Relaxed structures from a DFT study of the reaction Ti(N(CH3)2)2Cl2* → Ti(CH3NCH2)(N(CH3)2)Cl2* + H* on Al-terminated γ-TiAl(110) precovered with 3.7 N(CH3)2 per nm²

They can include metastable forms and reference structures, such as a clean host or a free molecule. Learned potentials proposed many of the starting structures, and made any amorphous part.

A slab (Al48C10H30N5Ti36), relaxed in rev-vdW-DF2 with the first 48 atoms held:
129
Lattice="12.1905 0 0 -4.0635 11.2331 0 0 0 30" pbc="T T F"
Al 0 1.404 6
Al 4.064 1.404 6
Al 8.127 1.404 6
Al 0 4.212 6
Al 4.064 4.212 6
Al 8.127 4.212 6
Al 0 7.021 6
Al 4.064 7.021 6
Al 8.127 7.021 6
Al 0 9.829 6
Al 4.064 9.829 6
Al 8.127 9.829 6
Ti 2.032 0 7.404
Ti 6.095 0 7.404
Ti 10.159 0 7.404
Ti 2.032 2.808 7.404
Ti 6.095 2.808 7.404
Ti 10.159 2.808 7.404
Ti -2.032 5.617 7.404
Ti 2.032 5.617 7.404
Ti 6.095 5.617 7.404
Ti -2.032 8.425 7.404
Ti 2.032 8.425 7.404
Ti 6.095 8.425 7.404
Al 0 1.404 8.808
Al 4.064 1.404 8.808
Al 8.127 1.404 8.808
Al 0 4.212 8.808
Al 4.064 4.212 8.808
Al 8.127 4.212 8.808
Al 0 7.021 8.808
Al 4.064 7.021 8.808
Al 8.127 7.021 8.808
Al 0 9.829 8.808
Al 4.064 9.829 8.808
Al 8.127 9.829 8.808
Ti 2.032 0 10.212
Ti 6.095 0 10.212
Ti 10.159 0 10.212
Ti 2.032 2.808 10.212
Ti 6.095 2.808 10.212
Ti 10.159 2.808 10.212
Ti -2.032 5.617 10.212
Ti 2.032 5.617 10.212
Ti 6.095 5.617 10.212
Ti -2.032 8.425 10.212
Ti 2.032 8.425 10.212
Ti 6.095 8.425 10.212
Al -0.024 1.381 11.616
Al 8.14 1.436 11.601
Al 0 4.213 11.606
Al 4.025 4.173 11.644
Al 8.165 4.252 11.644
Al 0.024 7.044 11.616
Al 4.05 6.989 11.601
Al 0.011 9.841 11.64
Al 4.063 9.829 11.581
Al 8.116 9.817 11.64
Al 4.069 1.426 11.655
Al 8.121 6.999 11.655
Ti 10.09 0 12.919
Ti 2.1 8.425 12.919
Ti 2.071 0.013 13
Ti 6.13 0.035 13.033
Ti 1.859 2.777 13.032
Ti 6.22 2.855 12.991
Ti -1.86 5.648 13.031
Ti 5.971 5.571 12.99
Ti -2.071 8.412 13
Ti 6.06 8.39 13.032
Ti 10.193 2.847 13.079
Ti 1.996 5.578 13.08
Al 8.167 1.428 14.333
Al 4.023 6.997 14.333
Al 4.063 9.829 14.29
Al 4.063 1.383 14.429
Al 8.127 7.043 14.428
Al 8.083 9.799 14.43
Al 0.045 9.859 14.431
Al -0.078 1.327 14.47
Al 4.004 4.169 14.477
Al 8.187 4.257 14.478
Al 0.078 7.098 14.47
Al -0.001 4.212 14.739
N 4.149 2.735 15.922
N 8.039 5.693 15.922
N 0.199 8.516 15.946
N 7.928 11.142 15.946
H 6.267 2.817 16.103
H 5.921 5.607 16.1
H 2.317 8.499 16.125
H 5.81 11.157 16.125
H 2.058 2.726 16.336
H -2.061 5.704 16.339
H -1.886 8.516 16.323
H -2.178 11.143 16.323
N -0.008 4.209 16.598
C 5.383 2.641 16.73
C 6.803 5.787 16.729
H 10.795 2.642 16.78
H 1.377 5.777 16.798
C 1.43 8.644 16.755
C 6.697 11.011 16.754
C 3.016 2.668 16.87
C 9.171 5.764 16.871
C -0.941 8.56 16.883
C -3.123 11.099 16.883
H 5.476 1.635 17.183
H 6.708 6.793 17.178
H 1.491 9.65 17.212
H 6.636 10.004 17.209
C -0.738 3.266 17.407
C 0.716 5.148 17.417
H 9.128 6.705 17.448
H 3.057 1.73 17.452
H 5.361 3.384 17.546
H 6.826 5.046 17.546
H -0.914 9.492 17.475
H -3.149 10.167 17.475
H 10.748 0.523 17.568
H 0.898 0.714 17.587
H 3.075 3.509 17.582
H 9.11 4.928 17.588
H -0.898 7.712 17.588
H 1.442 7.897 17.567
H -0.06 2.599 17.985
H 0.033 5.812 17.994
H 10.812 3.772 18.16
H 1.351 4.638 18.172
